At the DFT (r2SCAN) level, nitrogen replacing arsenic complexed with silicon replacing arsenic (N_As–Si_As) in As1 Ga1 (charge -1, Cs symmetry) shows an average N–Ga bond length (4 bonds of the defect N, 64-site supercell, single k-point) of 2.085 Å, an average Si–Ga bond length (4 bonds of the defect Si, 64-site supercell, single k-point) of 2.393 Å and a net spin magnetic moment of 0 μ_B.